Bi2Sb2S3Se3, neutral Se vacancy (next to 3 Bi and 2 Sb) in a sheet, 30-atom cell, from the pure elements
functional: SevenNet-l3i5 (machine-learned potential)
formation energy E_f: 1.1 eV

CaMg6ZnO8 (No. 123), neutral V_O center (next to 2 Ca, 2 Mg and 2 Zn), 32-atom cell, from the pure elements
functional: GGA-PBEsol
remark: doubtful: it includes the strain energy of another functional's geometry
formation energy E_f: 5.6 eV

CuMnSeTe (No. 8), neutral Se_Te center, 32-atom cell, from the pure elements
functional: HSE
remark: doubtful: it includes the strain energy of another functional's geometry
formation energy E_f: -0.5 eV

Zr2NbSi2 (P4/mbm), neutral H interstitial, 30-atom cell, from the pure elements
functional: HSE
remark: doubtful: it includes the strain energy of another functional's geometry
formation energy E_f: -1.0 eV

ThRuSi3 (No. 107), neutral H_i center, 25-atom cell, from the pure elements
functional: HSE
remark: doubtful: it includes the strain energy of another functional's geometry
formation energy E_f: 0.6 eV

Pb3SSe2 (No. 11), neutral V_Pb center (next to 3 S and 3 Se), 24-atom cell, from the pure elements
functional: GGA-PBEsol
formation energy E_f: 2.3 eV

antifluorite potassium polonide, neutral V_Po center, 24-atom cell, Po-rich
functional: GGA-PBEsol
formation energy E_f: 3.1 eV

Ga6P2As3Sb (Pmm2), neutral P interstitial, 24-atom cell, from the pure elements
functional: HSE
remark: doubtful: it includes the strain energy of another functional's geometry
formation energy E_f: 3.4 eV

Ru3NiAl6 (No. 38), neutral V_Ru center (next to 9 Al, 1 Ni and 4 Ru), 30-atom cell, from the pure elements
functional: HSE
remark: doubtful: it includes the strain energy of another functional's geometry
formation energy E_f: 2.7 eV

Ti2Mo2S5Se3 (P3m1), neutral S vacancy (site 4 of 5), 36-atom cell, from the pure elements
functional: rev-vdW-DF2
formation energy E_f: 3.5 eV

In2Ga4As5Sb (Pm), neutral As vacancy (site 2 of 5), 48-atom cell, from the pure elements
functional: PET-OMAD-S (machine-learned potential)
formation energy E_f: 2.2 eV

Ba3Pt7Sn2 (No. 12), neutral Ba_Pt center (6-fold site), 36-atom cell, from the pure elements
functional: r²SCAN
formation energy E_f: 2.3 eV